W2Pd9Cu in P4/mmm | r2SCAN | density of states at the Fermi level with spin-orbit coupling: 0.76 per eV per atom
TiWIr6 in P-6m2 | r2SCAN | density of states at the Fermi level with spin-orbit coupling: 0.37 per eV per atom | cohesive energy with SOC: 6.92 eV atom⁻¹